Computed values

Within PBEsol on HSE06 geometries, a Mg dopant on a Si site (Mg$_{\mathrm{Si}}$) in 3C-SiC (3C stacking, S = 1 center with charge 0, roughly C_3v-symmetric) is found to have a total spin population on the C atoms of 1.78 electrons, a total spin population on the Mg atoms of 0.09 electrons and a total spin population on the Si atoms of 0.13 electrons.
The NV center (N$_{\mathrm{C}}$–Vac$_{\mathrm{C}}$) in cubic diamond (C) (net charge 0, electron spin 1/2, roughly Cs local symmetry) was studied in HSE06 (remark: may be spin-contaminated), where its total spin population on the C atoms equals 0.98 electrons and its total spin population on the N atoms equals 0.02 electrons.
Within DD-PBE0 on HSE06 geometries, a C–Y defect pair (C$_{\mathrm{O}}$–Y$_{\mathrm{Zr}}$) in ordered Hf$_{0.5}$Zr$_{0.5}$O$_{2}$ (Pc, monoclinic) (polar orthorhombic phase, alternating Hf/Zr (001) layers, charge state 0, S = 1/2, O site coordinated by 2 Hf and 1 Zr (average distance 2.11 Å), approximately C1 symmetry) (remark: this charge is never the stable one) is found to have a total spin population on the C atoms of 0.64 electrons, a total spin population on the Hf atoms of 0.06 electrons, a total spin population on the O atoms of 0.23 electrons, a total spin population on the Y atoms of 0.05 electrons and a total spin population on the Zr atoms of 0.02 electrons.